First-principles data

[r2SCAN+U] CsFeO2 in I-42d: total magnetic moment per atom = 0.00 μB/atom
[r2SCAN+U] FeTlO2 in P42/mnm: total magnetic moment per atom = 0.00 μB/atom
[DFT-r2SCAN] IrRh2V in Cmcm: total magnetic moment per atom = 0.00 μB/atom
[r2SCAN+rVV10] Al6O8(O2) in C2/m: total magnetic moment per atom = 0.00 μB/atom
[DFT-r2SCAN] InY2Ge2 in P4/mbm: total magnetic moment per atom = 0.00 μB/atom
[DFT-r2SCAN] Ga4YN5 in R3m: total magnetic moment per atom = 0.00 μB/atom
[DFT-HSE06] Sr2ON2 in I41/amd: total magnetic moment per atom = 0.00 μB/atom
[DFT-r2SCAN] SnHg2Cu2Se5 in C2: total magnetic moment per atom = 0.00 μB/atom
[DFT-r2SCAN] Ga3YGe in P63mc: total magnetic moment per atom = 0.00 μB/atom
[DFT-r2SCAN] NbSrN2 in Pmmn: total magnetic moment per atom = 0.00 μB/atom
[r2SCAN+U] Nb5Cr4O18 in P42nm (remark: the magnetic order is undecided): total magnetic moment per atom = 0.00 μB/atom
[DFT-r2SCAN] Mg4SiN4 in Cmcm: total magnetic moment per atom = 0.00 μB/atom